Q: What does B2GP-PLYP-D3(BJ)//ωB97X-D3(BJ) give for electron-impact ion-pair formation from gas-phase Mo(C6H6)(CO)3 producing Mo(C6H6)(CO)2⁻ and CO⁺ (remark: not checked against measurements)?
A: The minimum energy thermochemically required for the reaction at 0 K is 15.04 eV.

Q: What does PBE0-D3(BJ)//ωB97X-D3(BJ) give for the gas-phase dissociative electron attachment e⁻ + SiHMeCl → SiHCl + CH3⁻ (remark: not checked against measurements)?
A: The minimum energy thermochemically required for the reaction at 0 K is 2.68 eV.

Task: estimate the PBE0-D3(BJ)//ωB97X-D3(BJ) result for the gas-phase dissociative ionization e⁻ + SiCl2(OiPr) → SiCl(OiPr)⁺ + Cl + 2 e⁻ (remark: not checked against measurements).
Answer: minimum energy thermochemically required for the reaction at 0 K 11.58 eV

Q: What does PBE0-D3(BJ)//ωB97X-D3(BJ) give for the gas-phase ion-pair dissociation e⁻ + TaH4 → TaH3⁺ + H⁻ + e⁻ (remark: not checked against measurements)?
A: The minimum energy thermochemically required for the reaction at 0 K is 10.12 eV.

Task: estimate the r2SCAN-D4//ωB97X-D3(BJ) result for the gas-phase ion-pair formation e⁻ + TaO(OH)2 → Ta(OH)2⁺ + O⁻ + e⁻ (remark: not checked against measurements; a ground state's spin is unsure).
Answer: minimum energy thermochemically required for the reaction at 0 K 13.45 eV

Q: What does r2SCAN-D4//ωB97X-D3(BJ) give for dissociative electron attachment to gas-phase InH3(AsH3) yielding InH2(AsH3)⁻ + H (remark: not checked against measurements)?
A: The minimum energy thermochemically required for the reaction at 0 K is 1.69 eV.

Q: What does r2SCAN-D4//ωB97X-D3(BJ) give for dissociative electron attachment to gas-phase RuOBr yielding RuO⁻ + Br (remark: not checked against measurements; a ground state's spin is unsure)?
A: The minimum energy thermochemically required for the reaction at 0 K is 1.95 eV.

Q: What does B2GP-PLYP-D3(BJ)//ωB97X-D3(BJ) give for dissociative electron attachment to gas-phase CCl2I yielding CClI⁻ + Cl (remark: not checked against measurements)?
A: The minimum energy thermochemically required for the reaction at 0 K is 1.06 eV.

Task: estimate the ωB97M-V//ωB97X-D3(BJ) result for the gas-phase dissociative ionization e⁻ + Mo(NtBu)Me → Mo(NtBu)⁺ + CH3 + 2 e⁻ (remark: not checked against measurements).
Answer: minimum energy thermochemically required for the reaction at 0 K 8.84 eV

Q: What does r2SCAN-D4//ωB97X-D3(BJ) give for the gas-phase dissociative electron attachment e⁻ + WO(OMe) → W(OMe)⁻ + O (remark: not checked against measurements)?
A: The minimum energy thermochemically required for the reaction at 0 K is 7.26 eV.

Q: What does r2SCAN-D4//ωB97X-D3(BJ) give for dissociative electron ionisation of an isolated TiCl3(NC4H8) molecule into TiCl3⁺, neutral NC4H8 and 2 outgoing electrons (ligand: pyrrolidino) (remark: not checked against measurements)?
A: The minimum energy thermochemically required for the reaction at 0 K is 11.84 eV.

Q: What does r2SCAN-D4//ωB97X-D3(BJ) give for the gas-phase electron-impact dissociative ionization CFI3 + e⁻ → F⁺ + CI3 + 2e⁻?
A: The minimum energy thermochemically required for the reaction at 0 K is 21.64 eV.

Q: What does r2SCAN-D4//ωB97X-D3(BJ) give for the gas-phase dissociative electron attachment e⁻ + AlMe2(AsH3) → AlMe(AsH3)⁻ + CH3 (remark: not checked against measurements)?
A: The minimum energy thermochemically required for the reaction at 0 K is 1.83 eV.

Q: What does r2SCAN-D4//ωB97X-D3(BJ) give for the gas-phase dissociative electron attachment e⁻ + SiF3(OiPr) → SiF2(OiPr) + F⁻ (remark: not checked against measurements)?
A: The minimum energy thermochemically required for the reaction at 0 K is 3.58 eV.

Task: estimate the r2SCAN-D4//ωB97X-D3(BJ) result for the reaction BFBr(g) + e⁻ → BF⁺(g) + Br(g) + 2e⁻ (remark: not checked against measurements).
Answer: minimum energy thermochemically required for the reaction at 0 K 13.25 eV

Q: What does r2SCAN-D4//ωB97X-D3(BJ) give for the gas-phase dissociative electron attachment e⁻ + HiPr-amd → (CH3)2CHNC(CH3)NH⁻ + iPr (parent molecule: N,N'-diisopropylacetamidine) (remark: not checked against measurements)?
A: The minimum energy thermochemically required for the reaction at 0 K is 1.15 eV.

Task: estimate the r2SCAN-D4//ωB97X-D3(BJ) result for the gas-phase dissociative ionization e⁻ + TeMe(NCO) → Te(NCO)⁺ + CH3 + 2 e⁻ (remark: not checked against measurements).
Answer: minimum energy thermochemically required for the reaction at 0 K 10.67 eV

Q: What does B2GP-PLYP-D3(BJ)//ωB97X-D3(BJ) give for the gas-phase dissociative ionization e⁻ + GaH(NH3) → Ga(NH3)⁺ + H + 2 e⁻ (remark: not checked against measurements)?
A: The minimum energy thermochemically required for the reaction at 0 K is 7.69 eV.

Q: What does ωB97M-V//ωB97X-D3(BJ) give for the gas-phase dissociative electron attachment e⁻ + In(CH2SiMe3)Cl2 → In(CH2SiMe3)Cl + Cl⁻ (remark: not checked against measurements)?
A: The minimum energy thermochemically required for the reaction at 0 K is 0.37 eV.

Task: estimate the PBE0-D3(BJ)//ωB97X-D3(BJ) result for SH⁻ formation from SiF3(SH) by gas-phase DEA with loss of neutral SiF3 (remark: not checked against measurements).
Answer: minimum energy thermochemically required for the reaction at 0 K 1.84 eV

Task: estimate the PBE0-D3(BJ)//ωB97X-D3(BJ) result for the gas-phase dissociative electron attachment e⁻ + SiH3(NCO) → SiH3⁻ + NCO (remark: not checked against measurements).
Answer: minimum energy thermochemically required for the reaction at 0 K 3.54 eV

Q: What does B2GP-PLYP-D3(BJ)//ωB97X-D3(BJ) give for the gas-phase dissociative ionization e⁻ + SnMe3Et → SnMe3 + C2H5⁺ + 2 e⁻ (remark: not checked against measurements)?
A: The minimum energy thermochemically required for the reaction at 0 K is 10.85 eV.

Q: What does B2GP-PLYP-D3(BJ)//ωB97X-D3(BJ) give for the gas-phase dissociative electron attachment e⁻ + SiMe(OEt)2 → SiMe(OEt) + OEt⁻ (remark: not checked against measurements)?
A: The minimum energy thermochemically required for the reaction at 0 K is 1.77 eV.

Task: estimate the B2GP-PLYP-D3(BJ)//ωB97X-D3(BJ) result for the gas-phase ion-pair formation e⁻ + WO2H(OiPr) → WO2H⁻ + OiPr⁺ (rearranged) + e⁻ (remark: not checked against measurements; a ground state's spin is unsure).
Answer: minimum energy thermochemically required for the reaction at 0 K 8.94 eV

Q: What does ωB97M-V//ωB97X-D3(BJ) give for the gas-phase dissociative ionization e⁻ + BuPO3H2 → CH3CH2CH2CH2PO2OH + H⁺ + 2 e⁻ (parent molecule: butylphosphonic acid) (remark: not checked against measurements)?
A: The minimum energy thermochemically required for the reaction at 0 K is 18.30 eV.

Task: estimate the r2SCAN-D4//ωB97X-D3(BJ) result for dissociative electron ionisation of an isolated IrCl(PF3) molecule into IrCl⁺, neutral PF3 and 2 outgoing electrons (remark: not checked against measurements).
Answer: minimum energy thermochemically required for the reaction at 0 K 11.66 eV

Task: estimate the ωB97M-V//ωB97X-D3(BJ) result for the gas-phase electron-impact dissociative ionization BeBr + e⁻ → Br⁺ + Be + 2e⁻ (remark: not checked against measurements).
Answer: minimum energy thermochemically required for the reaction at 0 K 14.73 eV

Q: What does CCSD(T)//ωB97X-D3(BJ) give for the gas-phase dissociative ionization e⁻ + 1-C6H12 → CH2CHCH2CH2⁺ (rearranged) + C2H5 + 2 e⁻ (parent molecule: 1-hexene)?
A: The minimum energy thermochemically required for the reaction at 0 K is 10.47 eV.

Q: What does r2SCAN-D4//ωB97X-D3(BJ) give for the gas-phase dissociative electron attachment e⁻ + Cu(thd) → Cu⁻ + thd (thd: 2,2,6,6-tetramethyl-3,5-heptanedionato) (remark: not checked against measurements)?
A: The minimum energy thermochemically required for the reaction at 0 K is 2.26 eV.

Q: What does ωB97M-V//ωB97X-D3(BJ) give for H⁻ production by DEA to gas-phase MnH(CO)5 with Mn(CO)5 as the neutral fragment (remark: not checked against measurements)?
A: The minimum energy thermochemically required for the reaction at 0 K is 2.12 eV.

Q: What does r2SCAN-D4//ωB97X-D3(BJ) give for the gas-phase dissociative electron attachment e⁻ + NiCl → Ni⁻ + Cl (remark: not checked against measurements; the double hybrid and the other functionals disagree)?
A: The minimum energy thermochemically required for the reaction at 0 K is 2.82 eV.

Task: estimate the r2SCAN-D4//ωB97X-D3(BJ) result for the gas-phase electron-impact dissociative ionization InCl2(AsH3) + e⁻ → Cl⁺ + InCl(AsH3) + 2e⁻ (remark: not checked against measurements).
Answer: minimum energy thermochemically required for the reaction at 0 K 15.29 eV